Calculated properties

Crystal  Symmetry  Method  Remark  Result
AuY₃C  Pnma  DFT (r2SCAN)  -  plasma energy ħω_p 1.68 eV; rms band velocity at the Fermi level 1.80 ×10⁵ m/s; ρ0λ product 34.6 ×10⁻¹⁶ Ω m²; ħω_p,min 1.37 eV; maximum plasma frequency 1.91 eV; resistivity scaling figure of merit ρλ for the best axis 29.5 ×10⁻¹⁶ Ω m²
Mg₂Cs₂SbAs  P4mm  DFT (r2SCAN)  -  r²SCAN energy gap without spin-orbit interaction 1.30 eV
V(SO4)2  C2/m  hybrid DFT (HSE06)  -  calculated energy gap 3.04 eV
Cu₃ZrSc₂  P4/mmm  DFT (r2SCAN)  -  average Bader charge of Sc 1.49 e; average Bader charge of Zr 1.24 e; average Bader charge of Cu -1.41 e
Ba2BiTe4  C2/m  r2SCAN+rVV10  elastically unstable  single-crystal elastic constant C46 7.2 GPa
V12AlSn2Sb  Pmmm  DFT (r2SCAN)  -  largest spin magnetic moment in an atom-centered sphere 0.80 μ_B
Ir₂HfSi₂  P4/nmm  DFT (r2SCAN)  -  ρλ along the worst axis 22.4 ×10⁻¹⁶ Ω m²
PdLa₂BaO₅  P4/mbm  hybrid DFT (HSE06)  -  calculated energy gap 4.27 eV